Simulation summary

Crystal  Symmetry  Case  Theory  Remark  Result
V2CSi  R-3m  +2.25% biaxial strain parallel to (0001)  SevenNet-l3i5 (machine-learned potential)  -  volume 11.8 Å³ per atom
V3Mn4HgO12  R-3  -  PBE+U  -  magnetic moment 1.05 μB per atom
Ga4Te2SeS  P3m1  -  PET-OMat-S+D3(BJ) (machine-learned potential)  -  shear modulus (Hill average) 16.60 GPa; Young's modulus (Hill average) 41.82 GPa; elastic constant C11 80.74 GPa; elastic constant C12 22.39 GPa; elastic constant C13 9.40 GPa; elastic constant C33 38.53 GPa
CuTi3  Pm-3n  -  r2SCAN  -  density 5.575 g/cm³; mean distance to the nearest neighbour 2.563 Å; lattice constant a 4.979 Å; mean distance from the Cu site to its 12 nearest neighbours 2.783 Å
NaGaSeTe  P4mm  -  r2SCAN  -  mean Fermi velocity 7.689 10⁵ m/s
Sn2MnZr  Pmm2  alternating spin-up and spin-down (100) planes  PBE  -  volume 22.0 Å³ per atom
In3PAs2  Cmc21  -  PBEsol  -  lowest optical phonon at the zone centre (negative if imaginary) 41.46 cm⁻¹
cubic Laves phase Al2Y  -  -0.5% biaxial strain parallel to (001)  PET-MAD-S 1.6 (machine-learned potential)  without LO-TO splitting  highest zone-center phonon 369 cm⁻¹